DFT (PBEsol) gives Co2Pd2Te (space group Fdd2) a ρ of 10.59 g cm⁻³ and a DOS at the Fermi level of 1.10 per eV per atom.
DFT (r2SCAN) predicts that NaAgCuAuS2 (space group Cc) has a ρ of 6.21 g cm⁻³, an energy relative to competing phases of 15 meV atom⁻¹ and an atomization energy per atom of 3.36 eV per atom.